Li4TeSeO8 (Amm2, orthorhombic), (001) in-plane biaxial strain of +1.5%
functional: MACE-MPA-0+D3(BJ) (machine-learned potential)
energy relative to the unstrained cell: 1.376 meV/atom
mean in-plane stress, positive in tension: 1.231 GPa

BiSbO4 (Cmmm, orthorhombic), at 8 GPa
functional: PBE
longest distance from O to its first shell of neighbours: 2.079 Å
change in volume: -5.095 %

Si3GePb2 (F222)
functional: r2SCAN
formation energy: 0.49 eV per atom

GaBNP (P3m1, trigonal), at 15 GPa
functional: r2SCAN
calculated band gap: 1.03 eV